Calculated properties

formula & space group & functional & result \\
\hline
TlAg3Cl2F6 & C2/m & r2SCAN & ⟨V_Bader⟩(Tl) 15.9 Å³; ⟨V_Bader⟩(Ag) 17.0 Å³; ⟨V_Bader⟩(Cl) 25.6 Å³; ⟨V_Bader⟩(F) 15.0 Å³ \\
MnBr2Cl & Pnna & r2SCAN+U+rVV10 & ⟨V_Bader⟩(Mn) 10.4 Å³; ⟨V_Bader⟩(Br) 31.7 Å³; ⟨V_Bader⟩(Cl) 28.0 Å³ \\
CaPuCl6 & R-3 & r2SCAN+U & ⟨V_Bader⟩(Ca) 13.5 Å³; ⟨V_Bader⟩(Pu) 18.1 Å³; ⟨V_Bader⟩(Cl) 33.3 Å³ \\
La8Rh2IrPt & P2/m & r2SCAN & ⟨V_Bader⟩(La) 31.5 Å³; ⟨V_Bader⟩(Rh) 37.1 Å³; ⟨V_Bader⟩(Ir) 39.2 Å³; ⟨V_Bader⟩(Pt) 40.2 Å³ \\
BaPdGe2 & R-3m & r2SCAN & ⟨V_Bader⟩(Ba) 27.9 Å³; ⟨V_Bader⟩(Pd) 22.4 Å³; ⟨V_Bader⟩(Ge) 22.6 Å³ \\
YAu8Zn4 & I4/mmm & r2SCAN & ⟨V_Bader⟩(Y) 15.1 Å³; ⟨V_Bader⟩(Au) 20.6 Å³; ⟨V_Bader⟩(Zn) 11.4 Å³ \\
Ba6IrN & C2/m & r2SCAN+rVV10 & ⟨V_Bader⟩(Ba) 47.5 Å³; ⟨V_Bader⟩(Ir) 44.6 Å³; ⟨V_Bader⟩(N) 20.6 Å³ \\
Cr(NH3)4(OH)Cl2·2H2O & P-1 & r2SCAN+U+rVV10 & ⟨V_Bader⟩(N) 14.6 Å³; ⟨V_Bader⟩(H) 2.9 Å³; ⟨V_Bader⟩(Cr) 8.1 Å³; ⟨V_Bader⟩(O) 17.8 Å³; ⟨V_Bader⟩(Cl) 31.6 Å³ \\
BiGeF7 & P21 & r2SCAN & ⟨V_Bader⟩(Bi) 16.1 Å³; ⟨V_Bader⟩(Ge) 5.4 Å³; ⟨V_Bader⟩(F) 14.4 Å³ \\
C14H16CdN2O6S & C2/c & r2SCAN+rVV10 & ⟨V_Bader⟩(N) 13.8 Å³; ⟨V_Bader⟩(H) 4.9 Å³; ⟨V_Bader⟩(Cd) 15.3 Å³; ⟨V_Bader⟩(C) 9.5 Å³; ⟨V_Bader⟩(O) 16.7 Å³; ⟨V_Bader⟩(S) 3.6 Å³ \\
La2CuZn4Ge3 & P-4m2 & r2SCAN & ⟨V_Bader⟩(La) 22.4 Å³; ⟨V_Bader⟩(Cu) 16.8 Å³; ⟨V_Bader⟩(Zn) 15.6 Å³; ⟨V_Bader⟩(Ge) 22.3 Å³ \\
CuAu2Zn6 & Immm & r2SCAN & ⟨V_Bader⟩(Cu) 14.7 Å³; ⟨V_Bader⟩(Au) 21.8 Å³; ⟨V_Bader⟩(Zn) 13.9 Å³ \\
Pd5Sb & C2/m & r2SCAN & ⟨V_Bader⟩(Pd) 15.8 Å³; ⟨V_Bader⟩(Sb) 16.2 Å³ \\
K2MnSi4O10 & P-1 & r2SCAN+U & ⟨V_Bader⟩(K) 20.3 Å³; ⟨V_Bader⟩(Mn) 12.2 Å³; ⟨V_Bader⟩(Si) 2.8 Å³; ⟨V_Bader⟩(O) 17.8 Å³ \\
Sr2IrAl3 & P63/mmc & r2SCAN & ⟨V_Bader⟩(Sr) 18.7 Å³; ⟨V_Bader⟩(Ir) 38.7 Å³; ⟨V_Bader⟩(Al) 18.3 Å³ \\
MgTiO3 perovskite & Pnma & r2SCAN & ⟨V_Bader⟩(Mg) 4.9 Å³; ⟨V_Bader⟩(Ti) 6.7 Å³; ⟨V_Bader⟩(O) 12.5 Å³ \\
SnGe & P63mc & r2SCAN & ⟨V_Bader⟩(Sn) 29.3 Å³; ⟨V_Bader⟩(Ge) 28.2 Å³ \\
Ta3SiN4 & Pm-3m & r2SCAN & ⟨V_Bader⟩(Ta) 10.9 Å³; ⟨V_Bader⟩(Si) 8.8 Å³; ⟨V_Bader⟩(N) 10.8 Å³ \\
Nb5VMn4 & P4/mmm & r2SCAN & ⟨V_Bader⟩(Nb) 15.0 Å³; ⟨V_Bader⟩(V) 12.9 Å³; ⟨V_Bader⟩(Mn) 14.4 Å³ \\
Sr2P7Br & P213 & r2SCAN & ⟨V_Bader⟩(Sr) 19.6 Å³; ⟨V_Bader⟩(P) 23.6 Å³; ⟨V_Bader⟩(Br) 37.4 Å³ \\
CaPtGe2 & Cmcm & r2SCAN & ⟨V_Bader⟩(Ca) 14.2 Å³; ⟨V_Bader⟩(Pt) 25.3 Å³; ⟨V_Bader⟩(Ge) 21.0 Å³ \\
La7Pt16 & I-42m & r2SCAN & ⟨V_Bader⟩(La) 20.2 Å³; ⟨V_Bader⟩(Pt) 20.8 Å³ \\
Y3Pt8Cu & R3m & r2SCAN & ⟨V_Bader⟩(Y) 14.4 Å³; ⟨V_Bader⟩(Pt) 19.9 Å³; ⟨V_Bader⟩(Cu) 15.3 Å³ \\
ScTa2Pt9 & P4/mmm & r2SCAN & ⟨V_Bader⟩(Sc) 9.3 Å³; ⟨V_Bader⟩(Ta) 11.8 Å³; ⟨V_Bader⟩(Pt) 17.3 Å³ \\